formula & system & theory & remark & result \\
\hline
bare Si(100), with buckled dimers (p(2×2)) & reaction AlMe3 → AlMe2* + Me* (dissociative adsorption), 1.18 nm² cell & HSE06-D3(BJ)//r²SCAN+rVV10 & its k-points omit Γ, so the gap may be too wide & calculated gap of the thin slab with its surface states (before the step) 0.80 eV; highest occupied level of the slab (before the step, relative to vacuum) -5.50 eV; lowest unoccupied level of the slab (before the step, relative to vacuum) -4.70 eV; calculated gap of the thin slab with its surface states (with the products adsorbed) 1.02 eV \\
clean α-quartz SiO$_2$(0001) terminated with Si–O–Si bridges & reaction MeOH → OMe* + H* (dissociative adsorption), 1.44 nm² cell & r²SCAN+rVV10 & one edge is a state of the slab's back & calculated gap of the thin slab with its surface states (before the step) 6.52 eV \\
amorphous Si3N4 with 4.3 F and 4.3 NH per nm² & etch step (*N)3SiF + HF(g) → (*N)2SiF2 + *NH (HF breaking the Si-N back bond), at the Si that starts bonded to F at 1.58, N at 1.73, N at 1.77 and N at 1.80 Å, whose 1.80 Å bond breaks, 1.16 nm² cell & HSE06-D3(BJ)//r²SCAN+rVV10 & one patch of a glass that a learned potential made; one site of one small amorphous model; the surface is metastable, as it has a lower form & calculated gap of the thin slab with its surface states (before the step) 4.96 eV; highest occupied level of the slab (before the step, relative to vacuum) -6.93 eV; lowest unoccupied level of the slab (before the step, relative to vacuum) -1.96 eV; calculated gap of the thin slab with its surface states (at the transition state) 5.00 eV \\